Calculated properties

first transition state in the aqueous cleavage of the Si-N bond of Si(NH2)3-NH2 (a cluster model of silicon nitride) by F⁻, 3 further explicit waters, etchant at 1 mol/L, associative path; at this point: Si-F forms
functional: ωB97M-V/SMD//B3LYP-D4
WBI(Si–N_leaving): 0.71
IAO charge on the central Si atom: 1.73 e
IAO charge on the leaving N: -1.00 e
Si-F Wiberg bond order (forming bond): 0.16

the sixth transition state in the aqueous cleavage of the Si-N bond of Si(NH2)F2-N(SiH3)2 (a cluster model of silicon nitride) by H3PO4, 3 further explicit waters, etchant at 1 mol/L, associative path; at this point: Si-N breaks
functional: ωB97M-V/SMD//B3LYP-D4
WBI(Si–N_leaving): 0.16
IAO charge on the central Si atom: 1.92 e
IAO charge on the leaving N: -1.14 e

the second transition state in the aqueous cleavage of the Si-N bond of Si(NH2)3-NH2 (a cluster model of silicon nitride) by water (helped by NH4⁺), 3 further explicit waters, etchant at 1 mol/L, associative path; at this point: Si-N breaks
functional: ωB97M-V/SMD//B3LYP-D4
WBI(Si–N_leaving): 0.10
IAO charge on the central Si atom: 1.79 e
IAO charge on the leaving N: -0.85 e

the second transition state in the aqueous cleavage of the Si-N bond of Si(CH3)(OH)2-NHSiH3 (a cluster model of SiCN) by HF with H3O⁺, 3 further explicit waters, etchant at 1 mol/L, its parts already together, associative path; at this point: H transfer
functional: ωB97M-V/SMD//B3LYP-D4
WBI(Si–N_leaving): 0.39
IAO charge on the central Si atom: 1.82 e
IAO charge on the leaving N: -0.95 e

second intermediate in the aqueous cleavage of the Si-N bond of Si(OH)2F-NHSiH3 (a cluster model of silicon nitride) by water, 3 further explicit waters, in pure water, associative path; at this point: adduct
functional: ωB97M-V/SMD//B3LYP-D4
WBI(Si–N_leaving): 0.76
IAO charge on the central Si atom: 1.87 e
IAO charge on the leaving N: -1.19 e

the second intermediate in the aqueous cleavage of the Si-N bond of Si(NHSiH3)2F-NHSiH3 (a cluster model of silicon nitride) by water (helped by H2PO4⁻), 3 further explicit waters, etchant at 1 mol/L, associative path; at this point: adduct
functional: ωB97M-V/SMD//B3LYP-D4
WBI(Si–N_leaving): 0.67
IAO charge on the central Si atom: 1.76 e
IAO charge on the leaving N: -1.14 e
new-bond Si–O Wiberg index: 0.51

first intermediate (INT1) in the aqueous reaction of H2SO4 with Si(NH2)3-N(SiH3)2 (silicon nitride cluster model, Si-N scission), 3 further explicit waters, etchant at 1 mol/L, its parts already together, associative path; at this point: adduct
functional: ωB97M-V/SMD//B3LYP-D4
WBI(Si–N_leaving): 0.75
IAO charge on the central Si atom: 1.73 e
IAO charge on the leaving N: -1.33 e
new-bond Si–O Wiberg index: 0.46

fourth transition state in the aqueous cleavage of the Si-N bond of Si(OH)3-NH2 (a cluster model of silicon nitride) by OH⁻, 1 further explicit water, etchant at 1 mol/L, associative path; at this point: Si-N breaks
functional: ωB97M-V/SMD//B3LYP-D4
WBI(Si–N_leaving): 0.19
IAO charge on the central Si atom: 1.83 e
IAO charge on the leaving N: -0.80 e

fifth intermediate in the aqueous cleavage of the Si-N bond of Si(NH2)2(OH)-NHSiH3 (a cluster model of silicon nitride) by water (helped by acetic acid), 3 further explicit waters, etchant at 1 mol/L, associative path; at this point: adduct
functional: ωB97M-V/SMD//B3LYP-D4
WBI(Si–N_leaving): 0.64
IAO charge on the central Si atom: 1.75 e
IAO charge on the leaving N: -1.19 e

the second intermediate in the aqueous cleavage of the Si-N bond of SiF3-N(SiH3)2 (a cluster model of silicon nitride) by F⁻ with NH4⁺, 3 further explicit waters, etchant at 1 mol/L, its parts already together, associative path; at this point: adduct
functional: ωB97M-V/SMD//B3LYP-D4
WBI(Si–N_leaving): 0.61
IAO charge on the central Si atom: 1.93 e
IAO charge on the leaving N: -1.33 e
new-bond Si–O Wiberg index: 0.36

fifth transition state in the aqueous cleavage of the Si-N bond of SiH(NH2)2-NHSiH3 (a cluster model of hydrogen-rich nitride or polysilazane) by acid hydrolysis with H3O⁺, 3 further explicit waters, etchant at 1 mol/L, associative path; at this point: 3 H transfers
functional: ωB97M-V/SMD//B3LYP-D4
WBI(Si–N_leaving): 0.57
IAO charge on the central Si atom: 1.50 e
IAO charge on the leaving N: -1.12 e

the seventh transition state in the aqueous cleavage of the Si-N bond of Si(NHSiH3)2F-NHSiH3 (a cluster model of silicon nitride) by water (helped by H3PO4), 3 further explicit waters, etchant at 1 mol/L, associative path; at this point: H transfer
functional: ωB97M-V/SMD//B3LYP-D4
WBI(Si–N_leaving): 0.43
IAO charge on the central Si atom: 1.80 e
IAO charge on the leaving N: -0.94 e

second transition state in the aqueous cleavage of the Si-N bond of Si(OH)3-N(SiH3)2 (a cluster model of silicon nitride) by HF with H3O⁺, 3 further explicit waters, etchant at 1 mol/L, its parts already together, associative path; at this point: Si-N breaks
functional: ωB97M-V/SMD//B3LYP-D4
WBI(Si–N_leaving): 0.20
IAO charge on the central Si atom: 1.95 e
IAO charge on the leaving N: -1.14 e

eighth transition state in the aqueous cleavage of the Si-N bond of Si(NH2)2F-NHSiH3 (a cluster model of silicon nitride) by H2O2 (keeping its O-O bond), 3 further explicit waters, etchant at 1 mol/L, associative path; at this point: Si-N breaks
functional: ωB97M-V/SMD//B3LYP-D4
WBI(Si–N_leaving): 0.07
IAO charge on the central Si atom: 1.84 e
IAO charge on the leaving N: -1.01 e

intermediate in the aqueous cleavage of the Si-N bond of Si(OH)2-NH in the ring Si(OH)2NH(SiH2NH) (a cluster model of silicon nitride) by water, 3 further explicit waters, in pure water, associative path; at this point: adduct
functional: ωB97M-V/SMD//B3LYP-D4
WBI(Si–N_leaving): 0.35
IAO charge on the central Si atom: 1.78 e
IAO charge on the leaving N: -0.96 e

first transition state for cleavage of the Si-N bond in the silicon nitride cluster model Si(NH2)3-NHSiH3 by aqueous HF2⁻, 3 further explicit waters, etchant at 1 mol/L, associative path; at this point: Si-F forms
functional: ωB97M-V/SMD//B3LYP-D4
WBI(Si–N_leaving): 0.81
IAO charge on the central Si atom: 1.75 e
IAO charge on the leaving N: -1.18 e
Si-F Wiberg bond order (forming bond): 0.13